First-principles data

Compound	Space group	System	Theory	Remark	Result
titanium monotelluride (TiTe)	P4/nmm, No. 129	free-standing 2D crystal, 1 layer thick	DFT-LDA	-	DOS within ~0.2 eV of EF 0.984 states/eV per atom
Al9BaFe2	P6/mmm, No. 191	neutral interstitial C, 24-atom cell, chemical potentials of the pure elements	PET-OMat-S (machine-learned potential)	-	E_f 2.17 eV
S3Sc5SeSi	Cm, No. 8	-	r²SCAN	-	DOS within ~0.4 eV of EF 0.427 states/eV per atom; Voigt–Reuss–Hill shear modulus 60.41 GPa; VRH Young's modulus 149.2 GPa; energy of mixing ΔE_mix (reference states: Sc5SiSe4 and Sc5SiS4, both in space group I4/m) 7.678 meV atom⁻¹; Hill-averaged Poisson ratio 0.234; polycrystalline P-wave velocity 6.795 km/s
GeSb4Se4	P-3m1, No. 164	-	DFT-LDA	-	single-crystal elastic constant C33 59.66 GPa; single-crystal elastic constant C44 42.44 GPa; Hill-averaged Poisson ratio 0.236
Bi4SY5	I4/m, No. 87	neutral S on the Bi site, supercell of 30 atoms	r²SCAN	-	DOS within ~0.4 eV of EF 0.305 states/eV per atom
(110)-oriented SrTl surface	Pm-3m, No. 221	t_film = 11.4 Å	HSE	-	calculated band gap Eg 0.00 eV
CrSiTe3	R-3	sheet, 2 layers	r²SCAN+D3(BJ)	-	magnetic moment per atom 0.60 μB/atom
CoPt6Sn	P4/mmm, No. 123	neutral Pt vacancy (next to 2 Co, 8 Pt and 2 Sn), 32-atom cell, chemical potentials of the pure elements	r²SCAN	-	E_f 0.95 eV
PtSnTe4	P-1, No. 2	-	DFT-LDA	-	589 nm reflectivity 58.01 %; refractive index n (λ = 589 nm) 3.518; optical extinction coefficient at a wavelength of 589 nm 3.619; refractive index n (λ = 193 nm) 1.159; optical extinction coefficient at a wavelength of 193 nm 1.911
MnGe2	I4/mcm	(100) surface, 11.7 Å film	optB86b-vdW	-	magnetic moment per atom 0.78 μB/atom
(10-10)-oriented CeLi3Sb2 surface	P-3m1, No. 164	t_film = 7.9 Å	PBEsol+SOC	-	magnetic moment per atom 0.16 μB/atom
(101)-oriented BaLa2Mg3 surface	P4/mmm, No. 123	t_film = 11.4 Å	r²SCAN	-	surface formation energy 0.78 J/m^2
C2NTaZr2	P3m1, No. 156	Si incorporated on the C sublattice (next to 3 Ta and 3 Zr), site fraction 1/8	GGA-PBEsol	-	substitution energy 3.25 eV
Ti2CoGa	P4/mmm	(110) surface, 9.8 Å film	HSE	doubtful: it includes the strain energy of another functional's geometry	surface formation energy 1.81 J/m^2
BiGaO3	P2_1/c, No. 14	-	HISS+SOC	-	calculated Eg (direct) 4.609 eV; directionally averaged hole effective mass (harmonic mean) 2.502 m₀
Cd2SeTe	P3m1	neutral H interstitial, 36-atom cell	HSE	-	calculated max. energy gap near EF 1.022 eV; calculated E_gap (HOMO-LUMO) 0.000 eV
ordered Cu3In0.5Ga0.5	P-6m2, No. 187	neutral Cu vacancy (site 2 of 2), 24-atom cell, chemical potentials of the pure elements	r²SCAN	-	E_f 0.61 eV
PbSe2Sn2Te	P3m1, No. 156	-	GGA-PBEsol	-	E_f -0.42 eV/atom
Au2Cs3I	P4/mmm, No. 123	-	r²SCAN	-	length of lattice vector a 4.413 Å; c-axis length 13.14 Å
(10-10)-oriented AgAu5 surface	P-62m, No. 189	t_film = 4.3 Å	HSE	doubtful	work function 5.24 eV
Mg3Y3Cu2Ga	P-62m	(10-10) surface, 19.3 Å film	r²SCAN+D3(BJ)-ATM	-	DOS within ~0.2 eV of EF 0.655 states/eV per atom
InLa14Sn	P4/mmm, No. 123	neutral La vacancy (site 2 of 5), supercell of 32 atoms	HSE	-	DOS within ~0.4 eV of EF 1.109 states/eV per atom
AlAs3Ga2	Cc, No. 9	-	GGA-PBEsol	-	bulk elastic modulus 70 GPa
AgOSeY	R-3m, No. 166	P incorporated on the Se sublattice, site fraction 1/8	GGA-PBEsol	doubtful: the moment doesn't fit the electron count, so bands are partly filled on this k-mesh	net spin magnetic moment per cell 0.554 μ_B; maximum atom-resolved spin moment 0.128 μ_B